First-principles data

compound  symmetry  case  theory  result
Ni2CdIn8 intermetallic  Cmmm, No. 65  -  r²SCAN  mean absorption of a small sphere in water from 700 to 1350 nm 2.9 μm² per μm³; mean absorption of a small sphere in water from 400 to 700 nm 12.0 μm² per μm³
ZrRe intermetallic  Pm-3m, No. 221  -  r2SCAN+rVV10  mean absorption of a small sphere in water from 700 to 1350 nm 5.6 μm² per μm³; mean absorption of a small sphere in water from 400 to 700 nm 13.4 μm² per μm³
CaGaSn intermetallic  P63/mmc, No. 194  -  r²SCAN  mean absorption of a small sphere in water from 700 to 1350 nm 1.5 μm² per μm³; mean absorption of a small sphere in water from 400 to 700 nm 10.5 μm² per μm³
Ti2NbAu intermetallic  P42/mmc, No. 131  wavelength: 633, thickness: 10  r²SCAN  mean absorption of a small sphere in water from 700 to 1350 nm 2.6 μm² per μm³; mean ε2 of the transitions between bands from 800 to 2500 nm 65.1
ScTc3C  Pm-3m  -  r²SCAN  mean absorption of a small sphere in water from 700 to 1350 nm 6.9 μm² per μm³; mean absorption of a small sphere in water from 400 to 700 nm 7.7 μm² per μm³
Mg2RhSi (magnesium rhodium silicide)  F-43m, No. 216  -  r²SCAN  mean absorption of a small sphere in water from 700 to 1350 nm 14.5 μm² per μm³; mean absorption of a small sphere in water from 400 to 700 nm 14.1 μm² per μm³
1T-RhTe2  P-3m1, No. 164  -  r2SCAN+rVV10  mean absorption of a small sphere in water from 700 to 1350 nm 6.3 μm² per μm³; mean absorption of a small sphere in water from 400 to 700 nm 15.1 μm² per μm³
Zr2Cu  I4/mmm  -  r²SCAN  mean absorption of a small sphere in water from 700 to 1350 nm 4.5 μm² per μm³; mean absorption of a small sphere in water from 400 to 700 nm 13.6 μm² per μm³